Calculated properties

Formula	Symmetry	System	Theory	Remark	Result
LiNbO3-type lithium tantalate	-	point defect W$_{\mathrm{i}}$	HSE06	a lower state may be missing; spin-orbit coupling matters here, and is left out; less sure for a partly filled d or f shell; an unsure finite-size correction; the host's gap is unsure; the guest may have taken a host atom's site; this method missed its lab check	trap level E$_t$ − E$_v$ (6+/5+) 3.08 eV; trap depth E$_c$ − E$_t$ (6+/5+) 2.41 eV
Pb-for-B substitution in a suspended h-BN monolayer	-	-	r2SCAN+rVV10	such values missed their lab check	trap level E$_t$ − E$_v$ (+/0) -0.32 eV; vacuum-referenced (+1/0) charge transition level -6.36 eV; trap level E$_t$ − E$_v$ (0/-) 1.69 eV; vacuum-referenced (0/-1) charge transition level -4.35 eV
m-hafnia	-	point defect Os$_{\mathrm{Hf}}$, spin-polarized, total moment 0 μB at charge state -2 and 1 μB at charge state -3	DD-r2SCAN	one charge is never the lowest (negative U)	trap level E$_t$ − E$_v$ (2-/3-) 5.46 eV; trap depth E$_c$ − E$_t$ (2-/3-) 1.12 eV
Sn replacing one Se atom in isolated 1L puckered SnSe	-	-	HSE06	one charge is never the lowest in HSE06 (negative U); an unsure charge correction; such values missed their lab check	trap level E$_t$ − E$_v$ (2+/+) 0.36 eV; trap depth E$_c$ − E$_t$ (2+/+) 1.24 eV; vacuum-referenced (+2/+1) charge transition level -4.41 eV
3C-silicon carbide	-	point defect Li$_{\mathrm{C}}$	G0W0@r2SCAN + r2SCAN relaxation energies	an unsure finite-size correction; not converged with the cell's size; not checked against measurements	trap level E$_t$ − E$_v$ (3+/2+) 1.39 eV
β-Si3N4	P63/m	As on N's site, on the 6h site with 3 Si neighbours at a mean 1.74 Å	G0W0@r2SCAN + r2SCAN relaxation energies	the host's gap may be too narrow; not converged with the cell's size; not checked against measurements	trap level E$_t$ − E$_v$ (2+/0) 1.14 eV; trap level E$_t$ − E$_v$ (0/2-) 5.41 eV
A-type lanthana	-	nearest-neighbor Ge$_{\mathrm{La}}$–V$_{\mathrm{O}}$ pair, ground-state configuration in each charge state	DD-r2SCAN	not checked against measurements	trap level E$_t$ − E$_v$ (+/-) 4.62 eV; pressure coefficient of ε(+1/-1) − E$_V$ 17 meV/GPa; pressure derivative of the (+1/-1) level depth below the conduction-band minimum -14 meV/GPa
gallium(III) nitride	-	point defect Al$_{\mathrm{i}}$	r2SCAN with HSE06 band edges	a lower state may be missing; an unsure finite-size correction; the host's gap may be too narrow	trap level E$_t$ − E$_v$ (3+/+) 2.38 eV; trap depth E$_c$ − E$_t$ (3+/+) 0.84 eV
cubic carbon	Fd-3m	point defect Cl$_{\mathrm{i}}$	G0W0@r2SCAN + r2SCAN relaxation energies	a lower state may be missing; the host's gap may be too narrow; not converged with the cell's size; not checked against measurements	trap level E$_t$ − E$_v$ (+/0) 2.29 eV; trap level E$_t$ − E$_v$ (0/-) 3.36 eV
monolayer penta-PdSe$_2$ (free-standing) containing O_Se	-	-	HSE06	such values missed their lab check	trap level E$_t$ − E$_v$ (0/-) 2.31 eV; trap depth E$_c$ − E$_t$ (0/-) -0.10 eV; vacuum-referenced (0/-1) charge transition level -3.66 eV
alpha-calcium fluoride	-	point defect Ta$_{\mathrm{i}}$	DD-RSH-CAM	a lower state may be missing; spin-orbit coupling matters here, and is left out; less sure for a partly filled d or f shell; the host's gap may be too wide; this method missed its lab check	trap level E$_t$ − E$_v$ (+/0) 11.05 eV; trap depth E$_c$ − E$_t$ (+/0) 2.29 eV; trap level E$_t$ − E$_v$ (0/-) 11.35 eV; trap depth E$_c$ − E$_t$ (0/-) 2.00 eV
monoclinic arsenic selenide	C2/m	point defect F$_{\mathrm{Se}}$, 4i lattice site, nearest-neighbour shell of 3 As atoms, mean separation 2.64 Å	HSE06	this method missed its lab check	trap level E$_t$ − E$_v$ (+/-) 0.57 eV; trap depth E$_c$ − E$_t$ (+/-) 0.45 eV